Computed values

Compound & Symmetry & Functional & Result \\
\hline
Al₃GaN₃P & No. 38 & GGA-PBEsol & G_VRH 80.25 GPa; Young's modulus (Voigt–Reuss–Hill average) 204.3 GPa; Poisson's ratio νH in the Hill approximation 0.273; calculated Vickers hardness (empirical relation) 12.12 GPa; polycrystalline longitudinal sound velocity 8.400 km s⁻¹; speed of sound (shear waves, polycrystal) 4.696 km s⁻¹ \\
InAlRbCsO₄ & No. 10 & SevenNet-0 (machine-learned potential) & G_VRH 31.88 GPa; Young's modulus (Voigt–Reuss–Hill average) 85.79 GPa; Poisson's ratio νH in the Hill approximation 0.345; polycrystalline longitudinal sound velocity 4.865 km s⁻¹; speed of sound (shear waves, polycrystal) 2.365 km s⁻¹; Debye temperature from elastic constants 317.7 K \\
Sr4SiGeO8 & F222 & GGA-PBEsol & G_VRH 30.66 GPa; Young's modulus (Voigt–Reuss–Hill average) 82.37 GPa; highest zone-center phonon frequency of the computed cell 862.4 cm-1; formation energy referenced to the Fddd phases of Sr₂GeO₄ and Sr₂SiO₄ 3.386 meV/atom; Poisson's ratio νH in the Hill approximation 0.343; polycrystalline longitudinal sound velocity 5.364 km s⁻¹ \\
Na₃HF₂ & No. 71 & GGA-PBEsol & G_VRH 26.89 GPa; Young's modulus (Voigt–Reuss–Hill average) 65.40 GPa; Poisson's ratio νH in the Hill approximation 0.216; polycrystalline longitudinal sound velocity 5.634 km s⁻¹; speed of sound (shear waves, polycrystal) 3.391 km s⁻¹ \\
Hg₄CdSTe₄ & No. 44 & GGA-PBEsol & G_VRH 13.84 GPa; Young's modulus (Voigt–Reuss–Hill average) 37.63 GPa; Poisson's ratio νH in the Hill approximation 0.360; polycrystalline longitudinal sound velocity 2.908 km s⁻¹; speed of sound (shear waves, polycrystal) 1.361 km s⁻¹; Debye temperature from elastic constants 143.1 K \\
Na3ZnF6 & C2/m & PET-MAD-S 1.6 (machine-learned potential) & G_VRH 19.57 GPa; Young's modulus (Voigt–Reuss–Hill average) 52.16 GPa; Poisson's ratio νH in the Hill approximation 0.333; polycrystalline longitudinal sound velocity 4.862 km s⁻¹; speed of sound (shear waves, polycrystal) 2.434 km s⁻¹; Debye temperature from elastic constants 350.4 K \\
Be₂Li₂PSb & No. 99 & PET-OMat-S (machine-learned potential) & G_VRH 32.31 GPa; Young's modulus (Voigt–Reuss–Hill average) 80.50 GPa; elastic stiffness coefficient c11 127.8 GPa; elastic stiffness coefficient c12 7.78 GPa; elastic stiffness coefficient c13 25.66 GPa; elastic stiffness coefficient c33 101.6 GPa \\
BaSr₃S₄ & No. 123 & MACE-MPA-0+D3(BJ) (machine-learned potential) & G_VRH 31.70 GPa; Young's modulus (Voigt–Reuss–Hill average) 78.08 GPa; elastic stiffness coefficient c11 87.83 GPa; elastic stiffness coefficient c12 41.00 GPa; elastic stiffness coefficient c13 16.45 GPa; elastic stiffness coefficient c33 112.7 GPa \\